Calculated properties

With rev-vdW-DF2, we obtain for HCHO* on Pt(111) a shortest bond from adsorbate C to surface Pt of 2.07 Å, a shortest bond from adsorbate O to surface Pt of 2.20 Å, a C-H bond length within the adsorbate of 1.10 Å and a C-O bond length within the adsorbate of 1.39 Å.